DFT results

Q: What does r2SCAN give for InZr3 in P63/mmc, No. 194?
A: The formation energy from the elements is -0.28 eV atom⁻¹.

Task: estimate the N12 result for rhombohedral strontium uranate.
Answer: total (electronic + ionic) dielectric constant 21.7

Task: estimate the HSE06 result for Zn5Cd2STe6 in R3m, No. 160.
Answer: calculated direct gap Eg,dir 1.134 eV

Task: estimate the SOGGA result for NiRu2W in P4/mmm, No. 123.
Answer: formation energy from the elements -0.04 eV atom⁻¹

Task: estimate the PBEsol result for WSrMg2O6 in C2/m, No. 12.
Answer: lowest zone-center optical phonon frequency (negative if imaginary) -57.18 1/cm, ε∞ (isotropic average) 4.032 and static refractive index n(0) averaged over directions 2.008

Task: estimate the BLYP result for BiZn2Pb2SbF2 in P4mm, No. 99.
Answer: N(E) within ~0.2 eV of EF 0.182 states/eV per atom

Task: estimate the PBEsol0+SOC result for ordered MgSiP0.5Sb1.5 in C2, No. 5.
Answer: volume 26.8 Å³/atom

Q: What does BEEF-vdW give for Al6Zn2Co in P-62m, No. 189?
A: The formation energy from the elements is -0.11 eV atom⁻¹.

Q: What does HSE06 give for NbTlOBr4 in C2, No. 5?
A: The calculated direct gap Eg,dir is 2.105 eV.

Task: estimate the WC result for Ta3Nb4 in I4/mmm (-2.4% biaxial strain in the (001) plane).
Answer: volume 17.3 Å³/atom

Q: What does HSEsol give for ordered In0.75Ga0.25P0.5Sb0.5 in Cm, No. 8 (3 GPa)?
A: The calculated band-gap energy is 0.44 eV.

Task: estimate the r²SCAN+rVV10+SOC result for BiTlMgCl6 in P312, No. 149 (-2.4% isotropic strain within the (11-20) plane).
Answer: calculated direct gap Eg,dir 2.928 eV